CH3CH(CH3)OH adsorbed on Si/Ti-terminated Ti5Si3(0001) | detailed balance with unit sticking on rev-vdW-DF2 (remark: this method missed its lab check on binding energies; the program warned about an electronic state) | log10 of the rate constant for desorption in s⁻¹ at 200 °C: 4.4 | log10 of the rate constant for desorption in s⁻¹ at 300 °C: 6.4 | log10 of the rate constant for desorption in s⁻¹ at 400 °C: 7.8
CH₃CH(CH₃)NCCH₂ adsorbed on Al/Cu-terminated η2-CuAl (001) (b < c < a axis convention) | detailed balance with unit sticking on rev-vdW-DF2 (remark: this method missed its lab check on binding energies) | log10 of the rate constant for desorption in s⁻¹ at 200 °C: -8.8 | log10 of the rate constant for desorption in s⁻¹ at 300 °C: -3.9 | log10 of the rate constant for desorption in s⁻¹ at 400 °C: -0.5
Al(CH3)ClF adsorbed on Al/Ru-terminated RuAl(110) | detailed balance with unit sticking on optB88-vdW//rev-vdW-DF2 (remark: the same calculation in rev-vdW-DF2 missed its lab check on binding energies) | log10 of the rate constant for desorption in s⁻¹ at 200 °C: -2.7 | log10 of the rate constant for desorption in s⁻¹ at 300 °C: 0.8 | log10 of the rate constant for desorption in s⁻¹ at 400 °C: 3.2